Computed values

Crystal  Symmetry  System  Theory  Remark  Result
WN (tungsten mononitride)  #221  vanadium at the W position, Δμi ≤ 0 and vacancy E_f ≥ 0 as the only bounds on the rich limits, no limits from other compounds  PBEsol on r2SCAN geometries  not checked against measurements  defect formation energy of dissolved V, W-rich chemical potentials, bulk V reference -0.61 eV; defect formation energy of dissolved V, N-rich chemical potentials, bulk V reference -1.70 eV
(001)-oriented tetragonal SrTiO3 with a clean SrO-terminated surface  -  etch step CF3I(g) → CF3 (on 1 O and 2 Sr) + I (on 2 Sr), with the surface's Ti-O, Sr-O and Sr-O parted (CF3I breaking its C-I bond), surface unit cell of 1.21 nm²  r2SCAN+rVV10  not checked against measurements  activation energy from the adsorbed state 1.70 eV; ΔETS (relative to the separated reactants) 0.75 eV; backward reaction barrier 4.43 eV
decomposition of adsorbed CH3OH to adsorbed CH3 and adsorbed OH on Rh(111) with 11.9 preadsorbed O atoms per nm²  -  1.01 nm² surface supercell  harmonic transition-state theory on r2SCAN+rVV10//rev-vdW-DF2  the same calculation in rev-vdW-DF2 missed its lab check on clean surfaces' barriers; the slab's lower magnetic state isn't used  lg(k_fwd/s⁻¹) at 200 °C -13.5; lg(k_fwd/s⁻¹) at 300 °C -8.9; lg(k_fwd/s⁻¹) at 400 °C -5.6; log10 of the site-normalized backward rate constant in s⁻¹ at unit coverages, 300 °C -1.3; log10 of the reactive sticking probability at 300 °C, assuming no blocking by the layer -17.2
zircon-type hafnium silicate  -  interstitial H atom paired with Ti at the Hf position, charge 0, C1 symmetry, local vibrational mode: the highest of 3, mainly a stretch of O-H  r²SCAN  -  fractional contribution of the defect's hydrogen atom to the kinetic energy of the mode 0.94; fraction of the mode's kinetic energy on one O atom 0.98 Å from the defect H atom 0.06; polar angle θ of the displacement relative to c (defect H) 89 deg
diffusion of the Ti self-interstitial along the coincidence interface of C54 TiSi2(001) with Si-terminated 3C-SiC(111)  -  3:7 commensurate surface cells, twist angle 10.7°, in-plane strains of 1.6% and 1% in SiC, axes chosen so that a < b < c  r²SCAN  this method missed its lab check; an idealized interface  ΔE_seg (reference: same defect in bulk TiSi2, negative = segregation favored) -1.96 eV
Ir(111), with a quarter layer of O in fcc hollows (2×2)  -  band of the symmetric C-H stretch of CH2 bonded to C and Ir (one mode per cell) at the reacting site after the step Ru(EtCp)2 → C14H17Ru* + H* (Ru(EtCp)2 dissociates at a C-H bond of an ethyl's CH3), 1.0 nm² cell  r2SCAN+rVV10  such values missed their lab check in r2SCAN+rVV10; the product may have lower forms  harmonic wavenumber 3004 cm^-1; anharmonic frequency (Morse estimate) 2869 cm^-1; ω_harm (D in place of H) 2179 cm^-1
gas-phase dissociative ionization e⁻ + SiF2(NMe2) → SiF2 + NMe2⁺ (rearranged) + 2 e⁻  -  -  B2GP-PLYP-D3(BJ)//ωB97X-D3(BJ)  not checked against measurements  thermochemical onset at 0 K 7.84 eV
HfZrO4  Pc  La on Hf's site next to Ta on Hf's site, polar orthorhombic phase, Hf and Zr in alternate (001) planes, charge +1, spin 1/2, about C1 symmetry, nucleus: Zr with 7 O at 2.01 to 2.33 Å, 2.1 Å from the atom with the most spin  r2SCAN on HSE06 geometries  a lower, rearranged state exists  quadrupolar coupling constant of ⁹¹Zr -19.2 MHz; Voronoi atomic spin population ρ -0.011 electrons
amorphous oxide of Ga and Zn in the atomic ratio 5:1  -  O atom (neighbours Ga at 1.82 Å (which has 3 O), Ga at 1.82 Å (4 O), Zn at 2.17 Å (4 O); 2.9 Å from the defect) at an O vacancy with one H 2.3 Å away (charge 0; as H on metal; the missing O was bonded to 3 Ga; the metals nearest to the vacant site are Ga at 1.8 Å, Ga at 2.0 Å, Ga at 2.2 Å, Ga at 3.1 Å and Zn at 3.4 Å)  HSE06 on r2SCAN geometries  not checked against measurements; a learned potential made the glass; this form is never the stable one in HSE06  ¹⁷O a_iso -35.1 MHz; smallest-magnitude principal value of the ¹⁷O hyperfine tensor -23.4 MHz; intermediate-magnitude principal component of the oxygen-17 hyperfine interaction -24.3 MHz; principal value of A(¹⁷O) with the largest magnitude -57.6 MHz
amorphous Ga2O3  -  Ga atom (neighbours O at 1.81, 1.85, 1.86 and 1.86 Å; nearest metal Ga at 2.76 Å; 4.61 Å from the defect) at an O vacancy holding one H (charge 0; as H on metal; the missing O was bonded to 3 Ga; nearest metals Ga at 1.7 Å, Ga at 2.5 Å, Ga at 2.7 Å, Ga at 3.2 Å and Ga at 3.7 Å)  r²SCAN  not checked against measurements; a learned potential made the glass; this method's Ga and In couplings were 30 to 70% too small in two measured radicals; the isotropic part lacks core polarization; this form is never the stable one in HSE06  A_iso(⁶⁹Ga) 38.9 MHz; smallest-magnitude principal value of the ⁶⁹Ga hyperfine tensor 36.8 MHz; ⁶⁹Ga hyperfine principal value (intermediate in magnitude) 37.0 MHz; ⁶⁹Ga hyperfine coupling Azz (largest-magnitude principal value) 42.8 MHz
the reaction Al(hfac)I* → AlI* + hfac* on Al/Cu-terminated η2-CuAl(001) (axes b < c < a)  -  hfac: hexafluoroacetylacetonate  r2SCAN+rVV10//rev-vdW-DF2  this method puts whole depositions too far uphill  reaction energy with each species adsorbed separately 1.22 eV
the gas-phase dissociative ionization e⁻ + Zr(SiH3)(NMe2)3 → Zr(SiH3)(NMe2)2 + NMe2⁺ (rearranged) + 2 e⁻  -  -  r2SCAN-D4//ωB97X-D3(BJ)  not checked against measurements  thermochemical onset at 0 K 9.77 eV